Computed values

a-GaZnO (Ga:Zn = 1:1), O atom (bonded to 1 Ga and 2 Zn; to 2 Ga and 1 Zn without the defect; 3.07 Å from the defect) at an O vacancy (charge 0; the missing O was bonded to 2 Ga and 1 Zn; nearest metals Ga at 1.5 Å, Ga at 1.7 Å, Ga at 3.5 Å, Ga at 3.6 Å and Zn at 3.6 Å)
functional: r2SCAN
remark: not checked against measurements; a learned potential made the glass; includes a lasting rearrangement of the glass; with the core hole its sign may differ
ΔEB(O 1s, initial state) with respect to the pristine-film O average: -0.59 eV
O 1s binding energy shift without final-state effects, relative to the same atom in the absence of the defect: -0.27 eV

amorphous Ga-Zn oxide (Ga:Zn = 1:5), O atom (bonded to 4 Zn; 3.61 Å from the defect) at an O vacancy with one H 2.5 Å away (charge -1; as H on metal; the missing O was bonded to 1 Ga and 3 Zn; the metals nearest to the vacant site are Ga at 1.6 Å, Zn at 1.6 Å, Zn at 1.7 Å, Zn at 2.5 Å and Ga at 3.2 Å)
functional: r2SCAN
remark: not checked against measurements; a learned potential made the glass; metals trap two of the electrons, and in HSE06 such forms are almost never as stable as charge +1; without the cell's charged background, about 0.2 eV higher per unit of positive charge; with the core hole its sign may differ
ΔEB(O 1s, initial state) with respect to the pristine-film O average: 0.19 eV
O 1s binding energy shift without final-state effects, relative to the same atom in the absence of the defect: -0.20 eV

a-InZnO (In:Zn = 1:3), O atom (bonded to 1 In and 3 Zn; 3.09 Å from the defect) at two interstitial H from a split H2 (charge 0; as one H on metal and a hydroxyl; the metals nearest to either H are Zn at 1.6 Å, Zn at 1.7 Å, Zn at 2.5 Å, Zn at 2.5 Å and In at 2.7 Å)
functional: r2SCAN
remark: not checked against measurements; a learned potential made the glass; includes a lasting rearrangement of the glass; with the core hole its sign may differ
ΔEB(O 1s, initial state) with respect to the pristine-film O average: -0.07 eV
O 1s binding energy shift without final-state effects, relative to the same atom in the absence of the defect: 0.17 eV

non-crystalline In–Ga–Zn oxide with [In]:[Ga]:[Zn] = 2:1:3, O atom (bonded to 1 In, 1 Ga and 1 Zn; 3.85 Å from the defect) at interstitial H (charge +1; as a hydroxyl; nearest metals Ga at 2.2 Å, Zn at 2.4 Å, Zn at 2.6 Å, Ga at 2.9 Å and In at 2.9 Å)
functional: r2SCAN
remark: not checked against measurements; a learned potential made the glass; without the cell's charged background, about 0.2 eV higher per unit of positive charge; with the core hole its sign may differ
ΔEB(O 1s, initial state) with respect to the pristine-film O average: 0.16 eV
O 1s binding energy shift without final-state effects, relative to the same atom in the absence of the defect: 0.18 eV

amorphous Ga-Zn oxide (Ga:Zn = 2:1), O atom (bonded to 2 Ga and 1 Zn; 2.92 Å from the defect) at interstitial H (charge -1; as H on metal; nearest metals Ga at 1.6 Å, Zn at 1.9 Å, Ga at 3.0 Å, Ga at 3.3 Å and Ga at 3.6 Å)
functional: r2SCAN
remark: not checked against measurements; a learned potential made the glass; usually not the lowest form at this charge; includes a lasting rearrangement of the glass; without the cell's charged background, about 0.2 eV higher per unit of positive charge; with the core hole its sign may differ
ΔEB(O 1s, initial state) with respect to the pristine-film O average: 0.06 eV
O 1s binding energy shift without final-state effects, relative to the same atom in the absence of the defect: 0.17 eV

amorphous In-Ga oxide (In:Ga = 3:1), O atom (bonded to 3 In and 1 Ga; 3.96 Å from the defect) at interstitial H (charge -1; as H on metal; nearest metals Ga at 1.6 Å, In at 2.3 Å, In at 3.0 Å, Ga at 3.4 Å and In at 3.5 Å)
functional: r2SCAN
remark: not checked against measurements; a learned potential made the glass; usually not the lowest form at this charge; includes a lasting rearrangement of the glass; without the cell's charged background, about 0.2 eV higher per unit of positive charge; with the core hole its sign may differ
ΔEB(O 1s, initial state) with respect to the pristine-film O average: 0.21 eV
O 1s binding energy shift without final-state effects, relative to the same atom in the absence of the defect: -0.20 eV

amorphous In-Ga-Zn oxide (In:Ga:Zn = 3:2:1), O atom (bonded to 2 In and 1 Ga; 2.93 Å from the defect) at an O vacancy holding one H (charge -1; as H on metal; the missing O was bonded to 1 In, 1 Ga and 1 Zn; nearest metals In at 1.7 Å, Ga at 1.8 Å, Ga at 2.7 Å, Ga at 3.1 Å and In at 3.7 Å)
functional: r2SCAN
remark: not checked against measurements; a learned potential made the glass; metals trap two of the electrons, and in HSE06 such forms are almost never as stable as charge +1; includes a lasting rearrangement of the glass; without the cell's charged background, about 0.2 eV higher per unit of positive charge; with the core hole its sign may differ
ΔEB(O 1s, initial state) with respect to the pristine-film O average: -0.38 eV
O 1s binding energy shift without final-state effects, relative to the same atom in the absence of the defect: -0.20 eV

a-InZnO (In:Zn = 1:2), O atom (bonded to 1 In and 3 Zn; 2.93 Å from the defect) at interstitial H (charge -1; as H on metal; nearest metals Zn at 1.8 Å, In at 1.9 Å, In at 2.3 Å, Zn at 2.8 Å and Zn at 3.2 Å)
functional: r2SCAN
remark: not checked against measurements; a learned potential made the glass; usually not the lowest form at this charge; includes a lasting rearrangement of the glass; without the cell's charged background, about 0.2 eV higher per unit of positive charge; with the core hole its sign may differ
ΔEB(O 1s, initial state) with respect to the pristine-film O average: 0.07 eV
O 1s binding energy shift without final-state effects, relative to the same atom in the absence of the defect: 0.24 eV

a-InGaO (In:Ga = 1:2), O atom (bonded to 1 In and 2 Ga; 2.96 Å from the defect) at an O vacancy holding one H (charge -1; as H on metal; the missing O was bonded to 3 Ga; nearest metals Ga at 1.6 Å, Ga at 2.1 Å, Ga at 2.9 Å, In at 3.1 Å and In at 3.4 Å)
functional: r2SCAN
remark: not checked against measurements; a learned potential made the glass; metals trap two of the electrons, and in HSE06 such forms are almost never as stable as charge +1; includes a lasting rearrangement of the glass; without the cell's charged background, about 0.2 eV higher per unit of positive charge; with the core hole its sign may differ
ΔEB(O 1s, initial state) with respect to the pristine-film O average: 0.19 eV
O 1s binding energy shift without final-state effects, relative to the same atom in the absence of the defect: 0.02 eV

a-InZnO (In:Zn = 1:5), O atom (bonded to 4 Zn; 2.27 Å from the defect) at an O vacancy (charge +2; the missing O was bonded to 4 Zn; nearest metals Zn at 2.2 Å, Zn at 2.2 Å, Zn at 2.3 Å, Zn at 2.6 Å and In at 2.9 Å)
functional: r2SCAN
remark: not checked against measurements; a learned potential made the glass; without the cell's charged background, about 0.2 eV higher per unit of positive charge; with the core hole its sign may differ
ΔEB(O 1s, initial state) with respect to the pristine-film O average: -0.18 eV
O 1s binding energy shift without final-state effects, relative to the same atom in the absence of the defect: -0.01 eV

non-crystalline In–Ga–Zn oxide with [In]:[Ga]:[Zn] = 10:1:1, O atom (bonded to 3 In; to 4 In without the defect; 2.38 Å from the defect) at an O vacancy (charge +2; the missing O was bonded to 4 In; nearest metals In at 2.1 Å, In at 2.2 Å, In at 2.5 Å, In at 2.6 Å and Zn at 3.4 Å)
functional: r2SCAN
remark: not checked against measurements; a learned potential made the glass; without the cell's charged background, about 0.2 eV higher per unit of positive charge; with the core hole its sign may differ
ΔEB(O 1s, initial state) with respect to the pristine-film O average: -0.58 eV
O 1s binding energy shift without final-state effects, relative to the same atom in the absence of the defect: 0.10 eV

a-InGaO (In:Ga = 1:5), O atom (bonded to 3 Ga; 2.57 Å from the defect) at an O vacancy with two H 4.0 and 5.8 Å away (charge +2; as one H on metal and a hydroxyl; the missing O was bonded to 3 Ga; the metals nearest to the vacant site are Ga at 2.1 Å, Ga at 2.2 Å, Ga at 2.6 Å, Ga at 2.8 Å and Ga at 3.0 Å)
functional: r2SCAN
remark: not checked against measurements; a learned potential made the glass; includes a lasting rearrangement of the glass; without the cell's charged background, about 0.2 eV higher per unit of positive charge; with the core hole its sign may differ
ΔEB(O 1s, initial state) with respect to the pristine-film O average: 0.11 eV
O 1s binding energy shift without final-state effects, relative to the same atom in the absence of the defect: -0.48 eV